Computed values

| crystal | symmetry | system | lab value | functional | result |
|---|---|---|---|---|---|
| zinc-blende aluminium arsenide | #216 | +0.5% [111] uniaxial strain | unstrained AlAs (zincblende, F-43m): bulk modulus = 74 GPa | DFT-PBEsol | compression modulus 71 GPa |
| cubic indium monophosphide | #216 | -1% (001) biaxial strain | - | DFT (LDA) | strain energy 1.496 meV/atom; average in-plane normal stress (+ tensile, − compressive) -0.973 GPa |